First-principles data

GGA-PBEsol predicts that fluorite-type purple gold has an a-axis lattice constant of 6.001 Å, a crystallographic density D$_x$ of 7.711 g/cm^3, a mean NN distance of 2.599 Å, a shortest Au nearest-neighbour distance of 2.599 Å and a distance from Au to its farthest first-shell neighbor of 2.599 Å. Experiment gives it a = 6.01 Å (fluorite type) and a density of 7.5 g/cm³ (C1).
PBE+U predicts that Na$_2$B$_2$MnO$_6$ in R$\bar{3}$, rhombohedral has an a-axis lattice constant of 4.900 Å and a lattice constant c of 16.23 Å.